First-principles data

r²SCAN gives Nb2RhAu in P4/mmm a Nb-4d N(EF) per eV per Nb atom of 1.09, a Rh-4d N(EF) per eV per Rh atom of 0.45 and an Au-5d N(EF) per eV per Au atom of 0.14.
r²SCAN predicts that Ba₂Zn₂Ga in C2/m has a Ba-5d N(EF) per eV per Ba atom of 0.94, a Zn-3d N(EF) per eV per Zn atom of 0.010, a Ga-4s N(EF) per eV per Ga atom of 0.043 and a Ga-4p N(EF) per eV per Ga atom of 0.98.